Calculated properties

| crystal | space group | case | theory | result |
|---|---|---|---|---|
| SrCa2O3 | #164 | point defect Ni_Ca | r2SCAN with HSE06 band edges | (+2/+1) thermodynamic transition level above the valence band edge 0.67 eV; (+2/+1) thermodynamic transition level below the conduction band edge 4.33 eV; (+1/0) thermodynamic transition level above the valence band edge 1.02 eV; (+1/0) thermodynamic transition level below the conduction band edge 3.98 eV; (0/-1) thermodynamic transition level above the valence band edge 3.75 eV; (0/-1) thermodynamic transition level below the conduction band edge 1.26 eV |
| La2W2O9 | P-1 | (100) surface, ending in O over La | r2SCAN meta-GGA | γ_surf 0.62 J m-2 |
| Ba3SiO | #74 | (011) slab, a half layer of Ba termination above Si, from the bulk band edges | HSE06 hybrid DFT | ionization potential 2.67 eV |
| MnSO3·3H2O | P21/c | (001) surface, ending in half a plane of H over half a plane of H and O | r2SCAN+U+rVV10 | energy separation of unfilled surface states below the conduction-band bottom 0.55 eV; direction-averaged surface stress (tensile positive) 0.7 N/m |